DFT results

Calculations on GaN(10-10), with one F on each top Ga and one H on each top N, after replacing 2.0 N per nm² by 3 F each (0.99 nm² cell) with r2SCAN+rVV10 (remark: a rebuilt layer, which a real surface needn't reach) yield a valence band maximum of the slab's upper half relative to vacuum of -8.87 eV and a conduction band minimum of the slab's upper half relative to vacuum of -5.93 eV.
With HSE06//r2SCAN+rVV10, we obtain for bare TiO2-terminated tetragonal SrTiO3(001) after adsorption of 0.8 HCl per nm² (cell area 1.21 nm²) a valence band maximum of the slab's upper half relative to vacuum of -7.05 eV and a conduction band minimum of the slab's upper half relative to vacuum of -3.94 eV.
Calculations on O/H-Ge(111) (one H atop every surface Ge, 2.4 O per nm²) (cell area 1.25 nm²) with r2SCAN+rVV10 (remark: this method missed its lab check on level shifts) yield a valence band maximum of the slab's upper half relative to vacuum of -4.70 eV and a conduction band minimum of the slab's upper half relative to vacuum of -3.94 eV.
Calculations on the Si(111) surface, reconstructed (2×2) with adatoms and rest atoms and initially bare, after adsorbing 3.9 HCl per square nanometre (cell area 1.53 nm²) with r2SCAN+rVV10 (remark: a rebuilt layer, which a real surface needn't reach; this method missed its lab check on level shifts) yield a valence band maximum of the slab's upper half relative to vacuum of -5.46 eV and a conduction band minimum of the slab's upper half relative to vacuum of -4.20 eV.
With HSE06//r2SCAN+rVV10, we obtain for the (0001) face of hexagonal La2O3, initially bare, after each of 1.7 O per nm² is replaced by 2 Br (cell area 1.20 nm²) a valence band maximum of the slab's upper half relative to vacuum of -7.59 eV and a conduction band minimum of the slab's upper half relative to vacuum of -2.48 eV.
Calculations on initially bare α-Al2O3(1-102), after replacing 4.1 O per nm² by 2 Cl each (1.22 nm² cell) with HSE06//r2SCAN+rVV10 (remark: a rebuilt layer, which a real surface needn't reach) yield a valence band maximum of the slab's upper half relative to vacuum of -8.85 eV and a conduction band minimum of the slab's upper half relative to vacuum of -2.52 eV.